Calculated properties

An O vacancy with added F (charge +1; 1.8 Å into the amorphous Al2O3 from the interface; nearest its centre are F at 0.0 Å, Al at 1.8 Å and Al at 1.9 Å) in a stack of amorphous Al2O3 on amorphous In3GaZn2O8 was studied in PBEsol on HSE06 geometries (remark: atoms' shifts narrowly missed their lab check; one small model of the interface; includes a wider rearrangement of the stack), where its defect-induced chemical shift of the oxygen 1s binding energy (initial state, one atom, higher-valued of 2 environments at 2.7 Å from the defect centre) equals 0.65 eV, its defect-induced O 1s BE shift without final-state effects (one atom 2.8 Å from the defect center, lower signed value of the 2 site types there) equals 0.16 eV, its defect-induced chemical shift of the oxygen 1s binding energy (initial state, one atom, higher-valued of 2 environments at 2.8 Å from the defect centre) equals 0.32 eV, its initial-state O 1s XPS shift produced by the defect at a single atomic site 3.0 Å from its center equals 0.12 eV, its initial-state O 1s XPS shift produced by the defect at a single atomic site 3.1 Å from its center equals -0.09 eV and its initial-state O 1s XPS shift produced by the defect at a single atomic site 3.3 Å from its center equals 0.01 eV.
An O atom (neighbours Ga at 1.89 Å (which has 5 O), Ga at 1.91 Å (5 O), Zn at 2.09 Å (4 O), Zn at 2.32 Å (5 O); 3.71 Å from the defect) at an O vacancy (charge +2; the missing O was bonded to 1 Ga and 3 Zn; nearest metals Ga at 2.1 Å, Zn at 2.7 Å, Zn at 2.8 Å, Zn at 2.9 Å and Ga at 3.2 Å) in a-GaZnO (Ga:Zn = 1:1) was studied in r2SCAN meta-GGA (remark: not checked against measurements; a learned potential made the glass; includes a lasting rearrangement of the glass; without the cell's charged background, about 0.2 eV higher per unit of positive charge; with the core hole its sign may differ), where its initial-state O 1s core-level binding energy shift relative to the O average in the defect-free film equals 0.11 eV and its initial-state contribution to the O 1s binding energy shift, referenced to the same atom with no defect present equals 0.59 eV.